ωB97M-V/SMD//B3LYP-D4 with 12 explicit outer waters and a learned potential's vibrations predicts that the aqueous conversion of [Ga(NH3)3(OH)(H2O)2]²⁺ (octahedral, singlet) to [Ga(NH3)3(OH)]²⁺ (tetrahedral, singlet) (any H2O consumed or released counted as liquid water) (remark: not checked against measurements; unsure by about 10 kJ/mol) has a Gibbs energy change under standard-state conditions at 25 °C of 50.0 kJ mol⁻¹.
HSE06 on r²SCAN+rVV10 geometries gives the antipolar Pbca polymorph of Hf0.5Zr0.5O2 co-substituted with yttrium (12.5% of metal sites) and titanium (6.25% of metal sites) and compensated by oxygen vacancies (3.12% of oxygen sites) (fully relaxed, single Hf13Zr13Y4Ti2O62 SQS) (remark: not checked against measurements) an energy difference from the polar Pca2_1 phase, E − E(Pca2_1) of -6.9 meV per formula unit.
RPBE on rescaled r²SCAN geometries gives a free-standing 1.19 nm diameter [100] nanowire of NiSi [Pnma] (48 atoms per repeat, as Ni24Si24) (remark: not checked against measurements) a formation energy per atom relative to the parent bulk crystal at 0 K of 0.391 eV/atom and an excess energy per unit nominal surface area at 0 K of 1.52 J/m^2.
DFT-r2SCAN gives a Gd dopant on a C site in 3C-SiC (remark: this charge state isn't settled) a Bader charge on Gd for defect charge state q = +1 of 1.22 e.